| Formula | Space group | Case | Method | Average distance from Cu to its 12 nearest neighbors [Å] |
|---|---|---|---|---|
| CuIrAl10 | Pmmm | superlattice with 1/1 periodicity | r2SCAN | 2.664 |